Simulation summary

HSE06 gives Mg on Hf's site next to Sc on Hf's site in monoclinic HfO2 (space group P21/c) (charge 0, spin 1/2, about C1 symmetry, nucleus: Hf with 7 O at 2.03 to 2.30 Å, 2.3 Å from the atom with the most spin) (remark: the isotropic part lacks core polarization) a ¹⁷⁷Hf isotropic hyperfine parameter a_iso of -5.65 MHz and an axial part (A∥ − A_iso)/2 of the ¹⁷⁷Hf hyperfine tensor of 0.66 MHz. PBEsol predicts that an isolated Co adatom on a pseudomorphic Ni monolayer on Cu(111) (remark: the same calculation in r2SCAN+rVV10 missed its lab check on metal adatoms; the added element's arrangement is assumed) has an energy change on adsorbing an isolated atom on the surface (negative if bound) of -4.537 eV.